{"compound": "Zn2SnO4 (P4122) with W on 12.5% of the Zn sites (3.1×10²¹ cm⁻³)", "system": "periodic array of neutral dopants, site beside 6 O, at the undoped r2SCAN lattice, site symmetry 2, no spin-orbit coupling", "method": "r2SCAN meta-GGA", "remark": "not checked against measurements; the valence band edge is ill-defined", "mean energy of the minority-spin W d level in the conduction band (above the valence band edge) [eV]": 5.27, "bottom of the minority-spin W d level in the conduction band (above the valence band edge) [eV]": 4.49, "top of the minority-spin W d level in the conduction band (above the valence band edge) [eV]": 5.84, "filling of the minority-spin W d level in the conduction band [%]": 0.0, "share on W of the minority-spin W d level in the conduction band [%]": 54}